First-principles data

PNbS4 [Cm]; PET-OMat-S (machine-learned potential) (remark: doubtful: it includes the strain energy of another functional's geometry); enthalpy of formation -0.41 eV per atom
KAg2SbTe4 [I-42m]; DFT-PBEsol; enthalpy of formation -0.15 eV per atom
MgZnO2 [P3m1]; MACE-MPA-0 (machine-learned potential); enthalpy of formation -2.17 eV per atom
AlGaN₂ [Cm, monoclinic]; optB88-vdW (remark: doubtful: it includes the strain energy of another functional's geometry); enthalpy of formation -1.17 eV per atom
Zn₆CdO₇ [R3m, rhombohedral]; DFT-PBEsol; enthalpy of formation -1.38 eV per atom
Ti₃SrBa₂O₉ [P3̄m1, trigonal]; r²SCAN+rVV10 (remark: doubtful: it includes the strain energy of another functional's geometry); enthalpy of formation -3.50 eV per atom
TiMgS₃ [P4mm, tetragonal]; r²SCAN+D3(BJ); enthalpy of formation -1.27 eV per atom
NbZrGe₄ [F222, orthorhombic]; DFT-r2SCAN; enthalpy of formation -0.42 eV per atom
ZrHfGe₂O₈ [P2, monoclinic]; DFT (LDA) (remark: doubtful: it includes the strain energy of another functional's geometry); enthalpy of formation -2.85 eV per atom
NbSTe [P3m1], P3m1 order with 20% unlike pairs; rev-vdW-DF2 (remark: doubtful: it includes the strain energy of another functional's geometry); enthalpy of formation -0.75 eV per atom
Cd₂AsCl [P3m1, trigonal]; DFT (LDA) (remark: doubtful: it includes the strain energy of another functional's geometry); enthalpy of formation -0.35 eV per atom
ZnSiTe₃, 2D sheet; DFT-PBEsol; enthalpy of formation -0.02 eV per atom
ZrWN2 [P-6m2]; DFT-PBE; enthalpy of formation -0.77 eV per atom
Sn₄S₇Se [R3m, rhombohedral]; PET-MAD-S 1.6 (machine-learned potential); enthalpy of formation -0.51 eV per atom
Sn₂HfGeO₈ [Cmm2, orthorhombic]; DFT (LDA); enthalpy of formation -2.49 eV per atom
Ti3VO8 [Cmmm], started as Cmmm (form 1); DFT (LDA) (remark: doubtful: it includes the strain energy of another functional's geometry); enthalpy of formation -3.31 eV per atom
PdPt₈Fe₇ [Cmmm, orthorhombic]; SevenNet-0 (machine-learned potential); enthalpy of formation -0.17 eV per atom
Ta2V2CN3 [C2/m]; DFT-r2SCAN (remark: doubtful: it includes the strain energy of another functional's geometry); enthalpy of formation -1.06 eV per atom
In2AlAs2Sb [Imm2]; DFT-PBE; enthalpy of formation -0.22 eV per atom
Pb₂Cs₂Cl₃Br₃ [Pmmm, orthorhombic]; PET-MAD-S 1.6 (machine-learned potential); enthalpy of formation -1.69 eV per atom
MgCdTe₂ [R3m, rhombohedral]; DFT-PBEsol; enthalpy of formation -0.60 eV per atom
Li₃GaAs₂Mo₂O₁₄ [P1̄, triclinic]; DFT-r2SCAN; enthalpy of formation -2.00 eV per atom
Pb₂GeSiO₈ [Pmmm, orthorhombic]; DFT-PBE; enthalpy of formation -1.09 eV per atom
LaMnCo [Imma]; DFT-PBEsol (remark: doubtful: it includes the strain energy of another functional's geometry); enthalpy of formation 0.08 eV per atom
Sc6InN7 [C2/m]; SevenNet-0 (machine-learned potential); enthalpy of formation -1.66 eV per atom
Sn₃Ge₃Si₄ [Imm2, orthorhombic]; PET-OMat-S (machine-learned potential); enthalpy of formation 0.11 eV per atom
PtCuAl [Imma]; DFT-PBE (remark: doubtful: it includes the strain energy of another functional's geometry); enthalpy of formation -0.33 eV per atom
HgSbO₂ [R3̄m, rhombohedral]; DFT-PBE (remark: doubtful); enthalpy of formation -0.67 eV per atom
BiPd [P21/c]; DFT-r2SCAN; enthalpy of formation -0.26 eV per atom
AlGa₃N₃P [P3m1, trigonal]; PET-MAD-S 1.6 (machine-learned potential); enthalpy of formation -0.66 eV per atom
WSnO₅ [I4mm, tetragonal]; DFT-PBE; enthalpy of formation -1.72 eV per atom
Al₄InP₅ [R3m, rhombohedral]; PET-OMAD-S (machine-learned potential); enthalpy of formation -0.48 eV per atom